Simulation summary

a free-standing (110) film of 2 cation layers cut from tetragonal (P42/nmc) HfO2, indexed on a 3.6 × 3.6 × 5.2 Å cell, with 2 H2O taken up on each face per 26 Å² cell; HSE06 on r²SCAN+rVV10 geometries (remark: the same calculation in r2SCAN+rVV10 missed its lab check; the bare film was held to its symmetry); energy change from the bare film (per H2O taken up, negative if favorable) -2.381 eV
Pca2_1 Hf0.5Zr0.5O2 (010) slab in vacuum (2 cation layers), P ∥ c, alternating Hf/Zr planes, 2 H2O(ads)/27 Å² on each face; one-shot HSE06 on r²SCAN+rVV10 orbitals and geometries (remark: the same calculation in r2SCAN+rVV10 missed its lab check; rough, as the bare film leaves this phase); energy change from the bare film (per H2O taken up, negative if favorable) -1.331 eV
Pca2_1 ZrO2 (011) slab in vacuum (8 cation layers), polar axis ∥ c, double-sided H2O adsorption at 5 per 38 Å² per face; PBEsol on r²SCAN+rVV10 geometries (remark: the same calculation in r2SCAN+rVV10 missed its lab check; includes the effect of the field from its faces' net charge; rough, as the bare film leaves this phase); energy change from the bare film (per H2O taken up, negative if favorable) -0.918 eV